antifluorite Mg2C by r2SCAN -> VRH shear modulus G 90.62 GPa, isotropic Young's modulus in the Voigt–Reuss–Hill (VRH) scheme 208.9 GPa, C11 304.4 GPa, C12 -1.92 GPa, C44 62.87 GPa
Ba3 Bi1 Na3 Sb2 in P-62m, under an applied pressure of 3 GPa by r2SCAN -> calculated bandgap energy 1.01 eV